Calculated properties

Compound & Symmetry & Functional & Magnetization M [μB per atom] \\
\hline
Ag$_2$MnF$_6$ & P4$_2$/mnm & r2SCAN+U & 0.33 \\
Pd$_6$Zn & R-3m & r2SCAN & 0.00 \\